1. gaseous Ge(NCO)4, name: tetrakis(isocyanato)germane: ωB97M-V//ωB97X-D3(BJ) (remark: not checked against measurements) vertical ionization energy 11.53 eV, adiabatic ionization energy 10.91 eV, adiabatic electron affinity 1.66 eV, anion vertical detachment energy 3.88 eV
2. TiN(111) covered by 2/3 ML O + 1/3 ML OH, both on the N sites that continue the bulk lattice, Al atom (bonded to 3 Cl, and to O of the surface) of intact adsorbed AlCl3, adsorbate coverage of 1.08 per nm²: RPBE ΔSCF on r²SCAN+rVV10 geometries (remark: not checked against measurements; an idealized termination) core-level Al 2p3/2 binding-energy shift (relative to Al bonded to 3 Cl in gaseous AlCl3, after adding the adsorbate-free surface's work function) -3.87 eV
3. an isolated pair of neutral Ne and Sn atoms, lowest electronic state found, spin-unrestricted: scalar-relativistic r²SCAN expectation value of S² (1.1 Å apart) 2.01, expectation value of S² (1.2 Å apart) 2.01, expectation value of S² (1.3 Å apart) 2.01, expectation value of S² (1.4 Å apart) 2.01, expectation value of S² (1.5 Å apart) 2.01, expectation value of S² (1.6 Å apart) 2.01
4. a-HfO2 with 6.7 F/nm², ligand transfer F* + AlCl(CH3)2 → CH3* + AlFCl(CH3), which hands CH3 to a top Hf atom (originally bonded to 5 F and 1 O), cell area 1.19 nm²: ωB97M-V//r²SCAN+rVV10 (remark: not checked against measurements; one patch of a glass that a learned potential made; the surface is metastable, as it has a lower form) adsorption energy before reaction (negative if bound) -1.91 eV, reaction energy (from the separated reactants to the separated products) 0.32 eV, reaction energy (from the separated reactants to the adsorbed products, before desorption) -1.36 eV, desorption energy of the gaseous product 1.67 eV
5. a-InZnO (In:Zn = 1:2), O atom (bonded to 1 In and 3 Zn at 1.91 to 2.09 Å), quenched, defect-free, sample ID 2: HSE06 on r²SCAN geometries (remark: such values missed their lab check; a learned potential made the glass) quadrupole coupling C_Q of ¹⁷O 2.45 MHz
6. gas-phase protolysis NiCp2 + N2H4 → Ni(NH2NH)Cp + CpH: r²SCAN-D4//ωB97X-D3(BJ) (remark: the same calculation in ωB97M-V missed its lab check on activation energies) activation enthalpy at 298 K (from separated reactants, triplet path) 112.7 kJ/mol
7. three-coordinated Si defect (2 × Si, 1 × O neighbors) near the interface of Si(001) with a SiO2/HfO2 stack, SiO2 next to the Si, 0.6 Å into the Si from interface 1, the upper (001) face of Si against SiO2, total charge 0, reaction: Si-H + H2O → Si-OH + H2: RPBE + transition-state theory with a kT/h prefactor (remark: one path at one site in one model; not checked against measurements) log10 of the zero-point-corrected forward rate per second (at 125 °C) -26.3, log10 of the zero-point-corrected forward rate per second (at 400 °C) -10.0
8. baddeleyite (ZrO2), Co_Zr, net spin moment: 5 μB for charge 0, 4 μB for charge -1: DD-r²SCAN (remark: the host also self-traps holes; from an extrapolated curve; such barriers missed their lab check, and real ones can be far lower) classical capture barrier from the configuration-coordinate curves (hole capture at charge -1) 0.00 eV, Marcus capture barrier (hole capture at charge -1) 0.00 eV